Calculated properties

According to a mean-field microkinetic model on RPBE//rev-vdW-DF2 (worse than guessing on published processes), thermal ALD of Ru on Ru(0001) using sequential pulses of Ru(DMBD)(CO)3, O2 and CH3OH (doses: 10 Pa for 2 s then 100 Pa for 10 s then 100 Pa for 10 s, with 5 s purges, dmbd: 2,3-dimethylbutadiene) (remark: this model missed its lab check; the model has no sink for the precursor's carbon, so any that stays limits growth; self-limited growth) has a net growth per cycle (GPC) of Ru at 200 °C of 2.1 atoms/nm², a net growth per cycle (GPC) of Ru at 300 °C of 1.8 atoms/nm² and a net growth per cycle (GPC) of Ru at 400 °C of 0.21 atoms/nm².